First-principles data

Crystal; Space group; System; Functional; Remark; Energy per unit cross-sectional area to cleave into two relaxed surfaces [J/m^2]
Cu; Fm-3m; brittle cleavage along a (111) sheet of Y solutes occupying Cu lattice sites, yttrium sheet concentration 4.52/nm², equivalent to 1 in every 4 primitive planar cells, neutral supercell, split at an interlayer distance of 2.06 Å; RPBE on rescaled r2SCAN geometries; not checked against measurements; 1.267
Al; Fm-3m; cleavage through a sheet of Au on Al sites in the (111) plane, 3.63 Au per nm² or 1 per 4 primitive cells of the plane, neutral cell, cut between atomic planes 2.30 Å apart; r2SCAN+rVV10 on r2SCAN geometries; not checked against measurements; 2.07